DFT results

Compound & Theory & Remark & Result \\
\hline
tetragonal NaMgAs(001) with a δ-TaNi$_{3}$(010) overlayer & r²SCAN+rVV10 & - & shortest distance across 2.32 Å; interface dipole 2.42 eV \\
6H-SiC(000$\bar{1}$) covered by Sc$_{5}$Si$_{3}$ & DFT (r2SCAN) & - & interface energy 1.35 J/m² \\
4H-SiC(0001) covered by Hf$_{2}$Ga & DFT (r2SCAN) & - & interface energy 0.97 J/m² \\
monoclinic Al$_{2}$O$_{3}$(100) with a body-centered cubic Mo(100) overlayer & r²SCAN+rVV10 & - & shortest distance across 2.30 Å; interface dipole 0.83 eV \\
rhombohedral RbYS$_{2}$(10$\bar{1}$4) with an orthorhombic FeB(110) overlayer & r²SCAN+rVV10 & this method failed a lab check: work of separation & work of separation 1.16 J/m² \\
Rh(001) deposited on corundum-type Al$_{2}$O$_{3}$(01$\bar{1}$2) & r²SCAN+rVV10 with HSE06 band edges & - & electron barrier 4.47 eV \\
tetragonal ZnGeAs$_{2}$(100) grown on tetragonal MgSiAs$_{2}$(100), lattice match 3 & r²SCAN+rVV10 & not checked against measurements & valence offset (film less substrate) 0.67 eV; conduction offset (film less substrate) -0.18 eV \\
P63/mmc Hf(10-11) on Ima2 Ba2In2O5(100) & r²SCAN+rVV10 & this method failed a lab check: work of separation & work of separation 4.04 J/m² \\